Computed values

Task: estimate the r2SCAN+rVV10 result for C$_{4}$H$_{4}$CoN$_{2}$O$_{10}$V$_{4}$ in P2$_{1}$/m.
Answer: m*$_{h}$,a 2.8 m_0, hole effective mass along the b axis 3.9 m_0 and effective mass of holes along c* 15 m_0